Computed values

Compound, Symmetry, Case, Functional, Remark, Result
KLaTi2O6, Imm2, "Zr substituting for La, 1 in 4", HSE, doubtful, net spin magnetic moment per cell 0.000 μB; largest single-site spin moment (m_max) 0.000 μB
Zn5MgS4Se2, Cm, "neutral Se-on-Zn antisite defect (SeZn) (site 5 of 5), 24-atom simulation cell", r²SCAN, -, average outward displacement of the defect's nearest neighbors 0.175 Å; maximum atomic displacement in the host lattice 0.249 Å